First-principles data

crystal, symmetry, system, theory, remark, result, observed
RuBiO₃, R3c, "[0001] axis strained by +2.4%, remaining dimensions unchanged", PBEsol, -, density of states within about 0.2 eV of the Fermi energy 0.669 states/eV per atom; strain energy per atom 3.564 meV per atom; applied uniaxial stress (σ > 0 for tension) 4.157 GPa, -
MoZrN₂, P3̄m1, "-4.5% biaxial strain parallel to (0001), zero out-of-plane strain", PBE, -, density of states within about 0.2 eV of the Fermi energy 0.262 states/eV per atom; strain energy per atom 97.52 meV per atom; average in-plane stress (tensile positive) -34.48 GPa, -
cubic BZO, Pm3̄m, "[110] axis strained by -2.4%, remaining dimensions unchanged", HSE06@PBE, -, calculated bandgap 4.96 eV, "unstrained BaZrO3 (cubic perovskite, Pm-3m): band gap 5.3 eV"
NiMo₂, Fm3̄m, -, PBE, -, ΔEf 0.68 eV atom⁻¹, -
VTaN₂, P6̄, -, SevenNet-0 (machine-learned potential), without LO-TO splitting, maximum zone-center phonon frequency (no LO-TO splitting) 545 1/cm, -
GaIn₂ScO₆, R3, -, PBEsol, doubtful, direction-averaged hole mass mh (harmonic mean) 1.886 mₑ, -
CoZrGe, Pnma, -, PBE, -, ΔEf -0.71 eV atom⁻¹, -
delafossite LaCuO2, R-3m, +1.5% biaxial strain in the (0001) plane, HSE06+D3(BJ), "doubtful: the step to a band edge, which was taken from another method's bands, may not hold here", calculated Eg (direct) 4.048 eV, -
Zn₃Ni₂Pr₄Nd, P4/mmm, -, PBE, -, ΔEf -0.26 eV atom⁻¹, -
ordered Sn₀.₂₅Si₀.₇₅, P4̄m2, -, PBE, -, atomic volume 23.9 Å^3/atom, -
ReMo₃S₅Se₃, Pm, biaxially strained by -0.75% in the (001) plane, PBE+D3(BJ), -, length of lattice vector a 5.451 Å; b-axis lattice constant 3.140 Å; crystal density 6.835 g/cm^3, -
ordered W₀.₅Mo₀.₅STe, P6̄m2, -, optB88-vdW, -, atomic volume 22.4 Å^3/atom, -
rhombohedral aluminium carbide, R3̄m, -, RPBE, doubtful: it includes the strain energy of another functional's geometry, ΔEf -0.16 eV atom⁻¹, formation enthalpy -209 kJ/mol (298 K)
ordered K₀.₅Rb₀.₅Au, Fm3̄m, biaxially strained by -0.8% in the (001) plane, PBEsol+D3, without LO-TO splitting, maximum zone-center phonon frequency (no LO-TO splitting) 125 1/cm, -
Al₅In₂As₅Sb₂, R3m, -, GFN1-xTB (tight binding), without LO-TO splitting, maximum zone-center phonon frequency (no LO-TO splitting) 352 1/cm, -
ordered HgS₀.₈Se₀.₂, R3m, -, PET-OMAD-S (machine-learned potential), -, lowest q = 0 optical phonon frequency ν_opt (minus sign if imaginary) 16.71 1/cm, -
ordered Bi₂S₁.₅Te₁.₅, -, "atomically thin sheet, both in-plane lattice constants changed by +2.4%", PBEsol, -, strain energy per atom 7.519 meV per atom; mean in-plane stress (σxx + σyy)/2 (negative in compression) 1.773 N/m, -
ordered Hf₀.₅Zr₀.₅O₂, Pc, -, LDA, -, conduction-band effective mass 1.31 mₑ, -
CoFeRhSi, F4̄3m, -, LDA, -, crystal density 8.918 g/cm^3; mean distance to the closest neighbouring atom 2.459 Å; length of lattice vector a 5.678 Å; ⟨d⟩ from the Rh site to its 8 NNs 2.459 Å, -
Cu6In3Al2GaO12, P-31m, -1% biaxial strain in the (0001) plane, PET-OMat-S (machine-learned potential), -, strain energy per atom 1.630 meV per atom; average in-plane stress (tensile positive) -2.164 GPa, -
Sn₂NiCu₅, Pm, "ε_[001] = +1.6%, uniaxial", PBEsol, -, atomic volume 13.6 Å^3/atom, -
AlAuS₂, P4/mmm, biaxially strained by +0.5% in the (010) plane, rev-vdW-DF2, -, c-axis length 5.142 Å; crystal density 6.802 g/cm^3; mean distance to the closest neighbouring atom 2.571 Å; shortest Au–neighbor distance in the first coordination shell 2.571 Å; distance from Au to its farthest first-shell neighbor 2.615 Å; perpendicular strain ε⊥ along the (010) normal -0.502 %, -
ordered AlAs₀.₅Sb₀.₅, R3m, biaxially strained by -1% in the (112̄0) plane, PET-OMAD-S (machine-learned potential), without LO-TO splitting, maximum zone-center phonon frequency (no LO-TO splitting) 358 1/cm, -
SnBiSbTe4, -, "sheet, +3% uniaxial strain in its plane, at right angles to a shortest lattice vector, other dimensions held", HSE06@PBE, -, ionisation energy 5.33 eV, -